zinc-blende aluminium phosphide (F-43m), gold dopant on an aluminum site (Au_Al) by r2SCAN (remark: the spin is unsure) -> unpaired electron count at charge +1 1, unpaired electron count at charge -1 1, unpaired electron count at charge -2 0.0, Au local moment for q = -1 (PAW sphere) 0.18 Bohr magnetons
initially bare tetragonal SrTiO3(001), SrO-ended, after replacing 2.5 O per nm² by 2 F each, reaction O(surface) + F2(g) → 2 F(surface) + 1/2 O2(g), 1.21 nm² cell by r²SCAN+rVV10 (remark: not checked against measurements) -> avg. reaction energy, zero to current coverage -5.78 eV
4H-silicon carbide, complex formed by a phosphorus dopant on a carbon site and a scandium dopant on a silicon site (P_C–Sc_Si), on the quasi-cubic site of C and the quasi-cubic site of Si, net spin 1 μB at charge +1 and 0 μB at charge 0 by HISS (remark: such barriers missed their lab check, and real ones can be far lower) -> nonradiative hole capture barrier in the Marcus approximation, charge state 0 before capture 0.00 eV
h-BN (P63/mmc), Mg on B's site next to a vacancy of N, at the measured lattice, charge +1, spin 1/2, about Cs symmetry, nucleus: N with 3 B at 1.46 to 1.49 Å, 2.5 Å from the atom with the most spin, mean of 2 alike by PBEsol on HSE06 geometries -> isotropic ¹⁴N hfcc 2.33 MHz, ¹⁴N anisotropic hyperfine constant b (A∥ = a + 2b) 0.56 MHz, quadrupolar coupling constant CQ for nitrogen-14 0.62 MHz, Voronoi atomic spin population ρ 0.009 electrons
bare Ni(111), ordered monolayer of the thiol C12H26S (R-SH → RS* + ½ H2, R = dodecyl), 3.85 molecules per nm², 1 per cell by optB88-vdW on rev-vdW-DF2 geometries (remark: not checked against measurements) -> reaction energy per molecule relative to the uncoated surface and gas-phase molecules (negative = favorable) -2.92 eV
amorphous InGaZnO4 surface model (OH coverage = 6.9 nm⁻²), band of the torsion of OH bonded to Ga (mixed with the skeletal bend at Si bonded to four O; Ga-O stretch of O bonded to Ga and Si; 2 modes per cell) at the reacting site after the step O-H* + Si(OEt)4 → O-Si(OEt)3* + EtOH, 1.2 nm² surface cell by r²SCAN+rVV10 (remark: such values missed their lab check in r2SCAN+rVV10; one small patch, and a learned potential made the glass; the product may have lower forms) -> intensity-weighted mean harmonic frequency 574 cm^-1, harmonic frequency of the deuterated isotopologue (D replacing H) 507 cm^-1
fluorinated monoclinic HfO2(-111) surface (18.3 F/nm²), surface Hf atom (bonded to 4 F and O, and to 2 N of the adsorbate; 0.3 Å above the adsorbate-free surface's top heavy atom) beside intact adsorbed Sn(NMe2)4, surface concentration Γ = 0.76 nm⁻² by r²SCAN ΔSCF on r²SCAN+rVV10 geometries (remark: its lab check passed, but had no case like this; the surface is metastable, as it has a lower form; a bond of the surface opens; less sure, as electrons probably drifted into a level that the hole pulls down; less sure for a transition metal in a compound) -> Hf 4f7/2 relative binding energy (substrate line set to zero) 0.80 eV, Hf 4f7/2 XPS shift due to final-state effects, measured from the substrate's own peak 0.24 eV
sphalerite-type GaN with Sr and Ge occupying 4.17% and 4.17% of the cation sublattice, respectively, unstressed, disorder represented by a single Ga44Sr2Ge2N48 quasirandom cell by r²SCAN+rVV10 -> effective coordination number of N 3.9, average first-shell bond length of N 1.947 angstrom
clean m-ZrO2(-111), As atom (bonded to 3 H, and to Zr of the surface) of intact adsorbed AsH3, surface concentration Γ = 0.75 nm⁻² by HSE06 ΔSCF on r²SCAN+rVV10 geometries (remark: not checked against measurements) -> As 3d5/2 BE shift from As with 3 bonded H neighbors in AsH3 vapor -0.48 eV
amorphous SiO2 surface model (OH coverage = 4.1 nm⁻²), band of the Si-O stretch of OH bonded to Si (mixed with the bend of OH bonded to Si; motion of the slab's own bonds; the higher in wavenumber of 2 such; one mode per cell) at the reacting site before the step O-H* + SiMe2(NMe2)2 → O-SiMe(NMe2)2* + CH4, 1.5 nm² surface cell by rev-vdW-DF2 (remark: not checked against measurements; one small patch, and a learned potential made the glass) -> infrared intensity per cell for polarization perpendicular to the surface 0.0 km/mol
tetragonal rutile stannic oxide, silicon dopant on a tin site (Si_Sn), μ_tot(q = +1) = 1 μB, μ_tot(q = 0) = 0 μB by HISS (remark: such values missed their lab check) -> E(q = +1, Req of q = 0) − E(q = +1, Req of q = +1) 1.46 eV, Huang–Rhys S of the final charge state +1 after a vertical transition at the geometry of charge state 0 46, effective vibrational quantum ħΩ at charge +1 along the generalized coordinate Q between charge states +1 and 0 28 meV, E(q = 0, Req of q = +1) − E(q = 0, Req of q = 0) 1.51 eV, Huang–Rhys S of the final charge state 0 after a vertical transition at the geometry of charge state +1 45, effective vibrational quantum ħΩ at charge 0 along the generalized coordinate Q between charge states +1 and 0 30 meV
W diffusion along the coincidence interface of Ru(0001) with Ti(0001), near-coincidence match 16:13, rotated through 13.9°, Ti layer strained in plane by 2.2% and 2.2% by r2SCAN (remark: this method missed its lab check; an idealized interface; metastable, as the host can rebuild around the defect) -> Arrhenius activation energy for diffusion along [2-1-10], including any point-defect formation term 3.48 eV, Arrhenius activation energy for diffusion along [01-10], including any point-defect formation term 3.48 eV, activation energy difference relative to bulk diffusion, along the easiest direction -1.79 eV, activation energy in the easiest direction minus the bulk value, plus the segregation energy -1.91 eV
a-InGaO (In:Ga = 1:5), O atom (bonded to 3 Ga; 2.81 Å from the defect) at an O vacancy (charge 0; the missing O was bonded to 2 In and 2 Ga; nearest metals Ga at 1.0 Å, Ga at 2.2 Å, In at 2.2 Å, In at 2.8 Å and Ga at 3.2 Å) by LAK on r²SCAN geometries (remark: such values missed their lab check; a learned potential made the glass) -> C_Q (e²qQ/h) of ¹⁷O 6.36 MHz
the reaction AlCl4* → AlCl3* + Cl* on Al/Cu-terminated θ-CuAl2(101) by r²SCAN+rVV10//rev-vdW-DF2 (remark: the same calculation in rev-vdW-DF2 missed its lab check) -> Ea from the adsorbed reactant 0.09 eV
reaction Ni(dmap)* → Ni* + dmap* on Ni/Si-terminated NiSi(111) precovered with 10.4 O per nm², 1.16 nm² cell, dmap: 1-dimethylamino-2-propoxide by RPBE//rev-vdW-DF2 (remark: the surface itself rearranges; the layer rearranges into a lower form than its reference; an adsorbed atom has sunk below the surface; the layer has a lower arrangement that the search missed; the search may have missed a lower arrangement of the layer; may include a further rebuilding of the surface; only an estimate, as no saddle converged) -> activation energy of the reverse reaction from the separately adsorbed products 0.79 eV
oxygen interstitial near the heterointerface of an amorphous HfO2 film on amorphous InGa3Zn2O8, 6.3 Å into the amorphous InGa3Zn2O8 from interface 1, bonded to 1 Ga + 1 O at charge +1, bonded to 1 Ga + 1 In + 2 Zn at charge -2, Fermi level at the VBM of amorphous InGa3Zn2O8, against O2 molecules by HSE06 (remark: one site in one model; includes a wider rearrangement of the stack; the defect moves or rebonds away from this site; not converged with the cell's size; its depth differs with its charge; not checked against measurements) -> E_form(q = -1) 3.57 eV